ZrRe2 (R-3m) was studied in r2SCAN meta-GGA, where its G-modulus equals 58 GPa and its modulus of elasticity in tension equals 163 GPa.

Na2SnGeP2 (Pmc21) was studied in r2SCAN+rVV10, where its G-modulus equals 27 GPa and its modulus of elasticity in tension equals 65 GPa.